Computed values

| formula | case | method | remark | energy relative to the wurtzite film [meV per formula unit] |
|---|---|---|---|---|
| (Zn, Zr) co-doped layered hexagonal AlN with 16.7% Zn and 16.7% Zr on the cation sites, layers held flat | Al32Zn8Zr8N48 SQS supercell, one configuration, coherent with wurtzite (0001) at +1% biaxial strain | DFT-r2SCAN | not checked against measurements | 259.6 |
| (Zn, Hf) co-doped layered hexagonal AlN with 8.33% Zn and 8.33% Hf on the cation sites, layers held flat | Al40Zn4Hf4N48 SQS supercell, one configuration, coherent with wurtzite (0001) at +1% biaxial strain | DFT-r2SCAN | not checked against measurements | 296.8 |
| (Ca, Ti) co-doped layered hexagonal AlN with 8.33% Ca and 8.33% Ti on the cation sites, layers held flat | Al40Ca4Ti4N48 SQS supercell, one configuration, coherent with wurtzite (0001) at -3% biaxial strain | HSE06 on r2SCAN+rVV10 geometries | not checked against measurements | 607.0 |
| layered hexagonal (held flat) GaN with Zn on 8.33% of the cation sites and Si on 8.33% of the cation sites | clamped to the wurtzite phase's (0001) plane at -2% biaxial strain, one quasi-random Ga40Zn4Si4N48 cell | DFT (LDA) | not checked against measurements | 647.0 |
| (Ca, Si) co-doped layered hexagonal AlN with 16.7% Ca and 16.7% Si on the cation sites, layers held flat | Al32Ca8Si8N48 SQS supercell, one configuration, coherent with wurtzite (0001) at +2% biaxial strain | r2SCAN+rVV10 | not checked against measurements | 367.9 |
| (Zn, Ti) co-doped layered hexagonal AlN with 8.33% Zn and 8.33% Ti on the cation sites, layers held flat | Al40Zn4Ti4N48 SQS supercell, one configuration, coherent with wurtzite (0001) at 0% biaxial strain | HSE06 on r2SCAN+rVV10 geometries | not checked against measurements | 353.8 |
| (Ca, Zr) co-doped layered hexagonal AlN with 16.7% Ca and 16.7% Zr on the cation sites, layers held flat | Al32Ca8Zr8N48 SQS supercell, one configuration, coherent with wurtzite (0001) at 0% biaxial strain | DFT (LDA) | not checked against measurements | 261.2 |
| Al0.75Sc0.25N in the flat-layer P6_3/mmc-type hexagonal structure (planarity imposed), cation sites 6.25% occupied by Si and 2.08% vacant for charge neutrality | Al32Sc12Si3N48 SQS supercell, one configuration, coherent with wurtzite (0001) at -3% biaxial strain | DFT-PBEsol | not checked against measurements | 451.7 |